DFT results

LaTlI (space group P3̄m1), two-dimensional structure, 1-layer; r²SCAN+D3(BJ); electron affinity: 3.5 eV
MgCd₄O₅ (space group I4/mmm), (001) slab, slab thickness = 11.5 Å; HSE06; electron affinity: 4.0 eV
Pb₄SnSe₂Te₃ (space group Imm2), (010) slab, slab thickness = 12.6 Å; r²SCAN+rVV10 (remark: doubtful: the k-points may have missed a band edge, or a crossing of bands); electron affinity: 3.4 eV
ZrSn₃S₇Se (space group Pm), two-dimensional structure, 1-layer; r²SCAN+D3(BJ); electron affinity: 5.8 eV
CdInPSe (space group R3m), (112̄0) slab, slab thickness = 10.5 Å; GGA-PBEsol; electron affinity: 4.3 eV
Ta2W2MoS10, sheet; r²SCAN; electron affinity: 5.7 eV
Cd₅SeTe₄ (space group I4̄m2), (100) slab, slab thickness = 4.5 Å; PBEsol+D3; electron affinity: 3.5 eV
In₄P₃As, (112̄0)-oriented film, film thickness ~10 Å, {110}-oriented with respect to the parent cubic axes; BEEF-vdW; electron affinity: 4.3 eV
MgSnGe2O6 (space group R3), sheet, 1 layer; r²SCAN+SOC (remark: doubtful); electron affinity: 2.1 eV
ZrSSe (space group Pmn21), sheet, 3 layers; TASK; electron affinity: 4.9 eV
InGaAlP₃ (space group Cc), (010) slab, slab thickness = 17.8 Å; HISS; electron affinity: 3.9 eV
RbMgBi (space group P4/nmm), (100) slab, slab thickness = 4.9 Å; HISS; electron affinity: 1.8 eV